The (010) surface of NbMnP (Pnma) (7.1 Å film) was studied in SevenNet-0 (machine-learned potential), where its surface energy equals 2.1 J/m2.

Within HSE06@PBE, the (11-20) surface plane of rhombohedral BiCsF6 (R-3, #148) (12.0 Å slab) is found to have a theoretical smallest direct gap of 5.399 eV.

Within WC, the (100) surface plane of tetragonal MgBaSi (P4/nmm, #129) (6.9 Å slab) (remark: doubtful: it includes the strain energy of another functional's geometry) is found to have a surface energy of 0.9 J/m2.

Within DFT-LDA, Vac(Ge)⁰ in orthorhombic Pt2GeSi (Pmc21, #26) (supercell size: 32 atoms, reference: pure elements) (remark: doubtful) is found to have a formation energy of 1.0 eV.

The (110) surface plane of Heusler SnCo2Ti (8.5 Å slab) was studied in DFT-LDA, where its density of states within about 0.2 eV of the Fermi level equals 0.900 states/eV per atom, its spin polarisation near the Fermi level equals 0.09 % and its largest spin moment on one atom equals 0.217 μB.

Within PET-OMAD-S (machine-learned potential), BaLu2Zr (P-6m2) is found to have a formation energy of 0.2 eV/atom.

Within DFT-LDA, O substituting for P (next to 3 Al and 1 Ga) in GaAlP2 (P3m1) (1 in 18) (remark: doubtful) is found to have a net spin moment of the cell of 0.500 μB and a largest spin moment on one atom of 0.239 μB.

Within DFT (PBEsol), monoclinic SnCdO3 (C2/m, #12) is found to have a lattice constant a of 11.98 Å, a lattice constant b of 3.257 Å, a lattice constant c of 7.339 Å and a β of the conventional cell of 106.7 °.

Within DFT (PBE), the (110) surface of NbO (Pm-3m) (13.8 Å film) (remark: doubtful: it includes the strain energy of another functional's geometry) is found to have a surface energy of 2.1 J/m2.

A two-dimensional (2D) nanosheet of Sn4ZrHf3Te16 was studied in DFT (PBEsol) (remark: doubtful: it includes the strain energy of another functional's geometry), where its energy of mixing from ZrSnTe4 and HfSnTe4 as such sheets equals -0.150 meV/atom.

Within DFT-LDA, a neutral Si-on-Ni antisite in PdNiSi (P31m) (27-atom cell) is found to have a mean outward shift of the defect site's first shell of neighbours of 0.206 Å and a largest shift of a host atom of 0.248 Å.

hexagonal AgCuCo2 (P-6m2, #187) was studied in DFT (PBEsol), where its lattice constant a equals 2.580 Å and its lattice constant c equals 17.24 Å.

A sheet of TlAlBr4 (C2/m) (1 layer) was studied in rev-vdW-DF2, where its theoretical smallest direct gap equals 3.086 eV.

Cu(Fe) (site 1 of 2) in monoclinic NiCoFe2B4 (Pm, #6) (x_Cu = 12.5%) was studied in DFT (PBEsol), where its lattice constant a equals 3.927 Å, its lattice constant b equals 3.031 Å, its lattice constant c equals 5.161 Å, its mean distance from the doped site to its 7 nearest neighbours equals 2.166 Å and its change in volume per atom equals 0.264 %.

Within DFT (PBE), the (001) surface plane of tetragonal SnAuCu (I4/mmm, #139) (19.4 Å slab) is found to have a surface energy of 0.6 J/m2.

The (100) surface of BiCuSeO (P4/nmm) (5.9 Å film) was studied in PET-OMAD-S (machine-learned potential), where its surface energy equals 0.6 J/m2.